DFT results

Mg16Sn16(CN2)N30 (P1, no. 1), non-spin-polarized by r²SCAN => formation energy -0.41 eV per atom
Au3In20VSe32 (Cm, no. 8) by r2SCAN+rVV10 => formation energy -0.60 eV per atom
Y2CoGe6 (Cmmm, no. 65) by r²SCAN => formation energy -0.46 eV per atom
ScCuGa5 (P4/mmm) by r²SCAN => formation energy -0.30 eV per atom